{"compound": "tetragonal ZrLiSb", "space_group": "P4/nmm", "system": "(111) slab", "method": "r2SCAN", "work function φ [eV]": 3.70}
{"compound": "monoclinic PdCd7Hg8O16", "space_group": "C2/m", "system": "(010) slab", "method": "PBEsol", "work function φ [eV]": 4.04}
{"compound": "monoclinic La6As5Te", "space_group": "C2/m", "system": "(131) slab", "method": "PBEsol", "work function φ [eV]": 3.35}
{"compound": "rhombohedral Cd2Rh3Ni", "space_group": "R-3m", "system": "(11-23) slab, no spin", "method": "r2SCAN", "work function φ [eV]": 4.58}
{"compound": "tetragonal Hf3Si2", "space_group": "P4/mbm", "system": "(201) slab", "method": "r2SCAN", "work function φ [eV]": 4.21}
{"compound": "orthorhombic VAs", "space_group": "Cmcm", "system": "(010) slab", "method": "r2SCAN", "work function φ [eV]": 5.05}
{"compound": "monoclinic CuEr3Ge3", "space_group": "C2/m", "system": "(001) slab", "method": "r2SCAN", "work function φ [eV]": 4.39}
{"compound": "FeSi-type ReSi", "system": "(100) slab", "method": "PBEsol", "work function φ [eV]": 4.69}
{"compound": "Hf4GaP", "space_group": "P4/mcc", "system": "(101) surface", "method": "r2SCAN+rVV10", "work function φ [eV]": 3.61}
{"compound": "tetragonal ordered W0.625Mo0.375", "space_group": "P4/mmm", "system": "(113) slab", "method": "r2SCAN", "work function φ [eV]": 4.05}
{"compound": "hexagonal AlAuTi", "space_group": "P63/mmc", "system": "(10-12) slab", "method": "r2SCAN+rVV10", "work function φ [eV]": 4.32}
{"compound": "Fe8N", "space_group": "I4/mmm", "system": "(112) surface", "method": "r2SCAN", "work function φ [eV]": 4.24}
{"compound": "Ca2Al3Ge", "space_group": "R-3m", "system": "(01-15) surface", "method": "r2SCAN", "work function φ [eV]": 3.37}
{"compound": "antiperovskite InSc3N", "space_group": "Pm-3m", "system": "(111) slab", "method": "r2SCAN", "work function φ [eV]": 4.23}
{"compound": "ZrTi2Co3", "space_group": "P4/mmm", "system": "(110) surface", "method": "r2SCAN", "work function φ [eV]": 4.00}
{"compound": "Fe2Co13", "space_group": "C2/m", "system": "(11-1) surface", "method": "r2SCAN", "work function φ [eV]": 4.35}